Computed values

Crystal; Symmetry; Theory; Result
TaNbO4; P2/c; r²SCAN; "imaginary part of the interband dielectric function at 0.5 eV 6.6; imaginary part of the interband dielectric function at 0.75 eV 9.4; imaginary part of the interband dielectric function at 1 eV 9.3; imaginary part of the interband dielectric function at 1.25 eV 12; imaginary part of the interband dielectric function at 1.5 eV 13; imaginary part of the interband dielectric function at 2 eV 7.4"
tetragonal SnAlLa; I4₁md; r²SCAN; "imaginary part of the interband dielectric function at 0.5 eV 81; imaginary part of the interband dielectric function at 0.75 eV 45; imaginary part of the interband dielectric function at 1 eV 31; imaginary part of the interband dielectric function at 1.25 eV 26; imaginary part of the interband dielectric function at 1.5 eV 23; imaginary part of the interband dielectric function at 2 eV 13"
HfZrCo4B4; P4/mmm; r²SCAN; "imaginary part of the interband dielectric function at 0.5 eV 20; imaginary part of the interband dielectric function at 0.75 eV 16; imaginary part of the interband dielectric function at 1 eV 17; imaginary part of the interband dielectric function at 1.25 eV 20; imaginary part of the interband dielectric function at 1.5 eV 20; imaginary part of the interband dielectric function at 2 eV 25"
rhombohedral Al₄Co₃; R3̄m; r²SCAN; "imaginary part of the interband dielectric function at 0.5 eV 95; imaginary part of the interband dielectric function at 0.75 eV 49; imaginary part of the interband dielectric function at 1 eV 30; imaginary part of the interband dielectric function at 1.25 eV 22; imaginary part of the interband dielectric function at 1.5 eV 19; imaginary part of the interband dielectric function at 2 eV 14"
HfZrSi2; Amm2; r²SCAN; "imaginary part of the interband dielectric function at 3 eV 15; imaginary part of the interband dielectric function at 5 eV 12"
YIrIn; P-62m; r²SCAN; "imaginary part of the interband dielectric function at 0.5 eV 71; imaginary part of the interband dielectric function at 0.75 eV 69; imaginary part of the interband dielectric function at 1 eV 33; imaginary part of the interband dielectric function at 1.25 eV 28; imaginary part of the interband dielectric function at 1.5 eV 25; imaginary part of the interband dielectric function at 2 eV 13"
La2IrPdCu; P4/nmm; r²SCAN; "imaginary part of the interband dielectric function at 3 eV 15; imaginary part of the interband dielectric function at 5 eV 7.7"
monoclinic BiPdMg₄; C2/c; r²SCAN; "imaginary part of the interband dielectric function at 3 eV 13; imaginary part of the interband dielectric function at 5 eV 3.6"
Nb2RhPt6; C2/m; r²SCAN; "imaginary part of the interband dielectric function at 3 eV 28; imaginary part of the interband dielectric function at 5 eV 8.7"
orthorhombic Ni₅LaGe₃; Cmcm; r²SCAN; "imaginary part of the interband dielectric function at 3 eV 9.7; imaginary part of the interband dielectric function at 5 eV 7.8"
monoclinic ZnAuNiLa₂; P2₁/m; r²SCAN; "imaginary part of the interband dielectric function at 3 eV 11; imaginary part of the interband dielectric function at 5 eV 6.8"
Zr4PdAg; Cmmm; r²SCAN; "imaginary part of the interband dielectric function at 3 eV 14; imaginary part of the interband dielectric function at 5 eV 9.0"